Task: estimate the r2SCAN result for Ir2La5Zn5 (space group C2/m, no. 12).
Answer: shortest interatomic distance 2.584 angstrom

Q: What does HSE06 give for the (010) surface plane of Hg3SSe2 (space group Cc, no. 9) (film thickness 6.4 Å) (remark: doubtful: it includes the strain energy of another functional's geometry)?
A: The γ_surf is 0.20 J m⁻².